Computed values

TaNi2Te2Se (space group P2_1/m, monoclinic) was studied in r2SCAN+rVV10, where its interband ε2 (3 eV) equals 12 and its interband ε2 (5 eV) equals 7.8.
Within HSE, HgSeCl (space group P-1, triclinic) is found to have a computed least direct gap of 1.59 eV, a computed band gap with spin-orbit coupling of 1.37 eV and a computed least direct gap with spin-orbit coupling of 1.60 eV.
strontium nickel oxide (Sr2NiO4) (space group Fd-3m, cubic) was studied in r2SCAN+U, where its magnetic moment equals 0.57 μB per atom.
Within r²SCAN, TiTa3V8 (space group P3m1) is found to have a permittivity at 633 nm (ε1) of 2.7 and a permittivity at 633 nm (ε2) of 38.
AlVO4 (aluminium vanadate) (space group C222_1, orthorhombic) was studied in r²SCAN, where its electron mass (along c) equals 4.0 m_e, its electron mass (along a) equals 4.2 m_e and its electron mass (along b) equals 4.2 m_e.
silver copper iridium chloride (AgCu2IrCl8) (space group P-1, triclinic) was studied in HSE, where its computed least direct gap equals 0.48 eV.
Within r²SCAN, the Sc-Co-Al compound Sc2Co2Al (space group Immm, orthorhombic) is found to have an elastic constant (C44) of 28.0 GPa, an elastic constant (C55) of 50.3 GPa and an elastic constant (C66) of 59.5 GPa.
Within r²SCAN, the Ni-Pt-Cu compound NiPt2Cu (space group I4/mmm, tetragonal) is found to have a formation energy of -0.16 eV per atom.
the Zr-Ni-Ga compound ZrNi4Ga (space group F-43m, cubic) was studied in r²SCAN, where its mean Bader charge (Zr) equals 1.63 e, its mean Bader charge (Ni) equals -0.44 e and its mean Bader charge (Ga) equals 0.12 e.
Within r2SCAN+rVV10, RbPaOSe2 (space group P21/m) is found to have a nearest neighbours (Pa–O) of 1.85 Å, a nearest neighbours (Rb–O) of 2.81 Å and a nearest neighbours (Pa–Se) of 2.82 Å.
lithium chromium tungsten oxide (Li2Cr3WO8) (space group Cc, monoclinic) was studied in r2SCAN+U, where its field gradient Vzz (W) equals 14.6 ×10²¹ V/m² and its field gradient's asymmetry (W) equals 0.86.
InCr2Te4 (space group Fd-3m) was studied in r2SCAN+rVV10, where its log moment slope with log volume equals 0.48 and its hydrostatic bulk modulus equals 52.4 GPa.
Within r²SCAN, the Y-Pt-Al compound YPt5Al (space group P4/mmm, tetragonal) is found to have a colour CIELAB (L*) of 80, a colour CIELAB (a*) of -2, a colour CIELAB (b*) of -6 and a colour CIELAB (C*) of 6.
strontium iridium nitride (Sr3IrN3) (space group P6_3/m, hexagonal) was studied in r²SCAN, where its field gradient Vzz (Sr) equals 10.4 ×10²¹ V/m², its field gradient's asymmetry (Sr) equals 0.35, its quadrupole coupling size (Sr) equals 77.0 MHz, its highest NQR line (Sr) equals 12.7 MHz, its field gradient Vzz (N) equals -3.58 ×10²¹ V/m² and its field gradient's asymmetry (N) equals 0.19.
Na3Tb2ScTe6 (space group C2/m) was studied in r2SCAN+rVV10, where its electron mass (along b) equals 0.45 m_e, its electron mass (at 4° from a) equals 0.48 m_e and its electron mass (at 4° from the normal to the ab plane) equals 0.78 m_e.
Ca2MgPd2 (space group C2/c) was studied in r²SCAN, where its electrons per atom (filled shells, Pd 4d) equals 9.7 and its band centre from the Fermi level (filled shells, Pd 4d) equals -3.02 eV.
calcium palladium gold phosphide (Ca2PdAuP2) (space group P-6m2, hexagonal) was studied in r²SCAN, where its electrons per atom (filled shells, Pd 4d) equals 9.4, its band centre from the Fermi level (filled shells, Pd 4d) equals -3.14 eV, its electrons per atom (filled shells, Au 5d) equals 9.6, its band centre from the Fermi level (filled shells, Au 5d) equals -5.32 eV, its electrons per atom (filled shells, P 3p) equals 4.4 and its band centre from the Fermi level (filled shells, P 3p) equals -2.99 eV.
Within r²SCAN, the Y-Zr-Ni-Ga compound YZrNi4Ga2 (space group P-6m2, hexagonal) is found to have a shear modulus of 53.0 GPa, a Young's modulus of 140 GPa, a Poisson ratio of 0.32, a density of 7.55 g/cm³, a hydrostatic bulk modulus of 129 GPa and a universal anisotropy index of 0.12.
SiSe2 (silicon diselenide) (space group P2_1/c, monoclinic) was studied in r2SCAN+rVV10 shifted to the HSE06 gap, where its onset of direct absorption at 1 per μm equals 3.44 eV, its computed onset above band gap equals 0.34 eV, its onset of direct absorption at 10 per μm equals 3.86 eV, its direct absorption at 589 nm equals 0.00 per μm and its efficiency of an ideal solar cell 0.5 μm thick by direct absorption equals 1.5 %.
Within r²SCAN, X1-erbium monosilicate is found to have a distance to the next valence band of 0.00 eV.
Within r2SCAN+rVV10, La2AuInTe5 (space group Cmc21) is found to have an elastic constant (C11) of 92.0 GPa, an elastic constant (C12) of 38.8 GPa, an elastic constant (C13) of 34.2 GPa, an elastic constant (C22) of 72.6 GPa, an elastic constant (C23) of 29.8 GPa and an elastic constant (C33) of 76.7 GPa.
Cr3PdN (space group P-4m2) was studied in r²SCAN, where its largest spin moment within a sphere equals 2.60 μB.
the Fe-Sn compound Fe2Sn (space group Pnma, orthorhombic) was studied in r²SCAN, where its plasma frequency equals 4.55 eV, its rms Fermi velocity equals 3.82 ×10⁵ m/s, its resistivity times mean free path equals 12.9 ×10⁻¹⁶ Ω m², its lowest plasma frequency equals 4.33 eV, its highest plasma frequency equals 4.92 eV and its resistivity times mean free path along best axis equals 11.9 ×10⁻¹⁶ Ω m².
Within r²SCAN, the Zr-V-Al compound Zr2VAl (space group P4/mmm, tetragonal) is found to have a resistivity times mean free path along worst axis of 28.0 ×10⁻¹⁶ Ω m² and a spin polarisation of current of -47 %.